DFT (r2SCAN) predicts that Gd3TiO (P-4m2) has a magnetization M of 0.32 μ_B/atom. DFT (LDA) gives IrCo2PtSi4 (Pmmm) a DOS within ~0.2 eV of EF of 0.771 states/eV per atom and a largest atomic spin magnetic moment of 0.000 μ_B.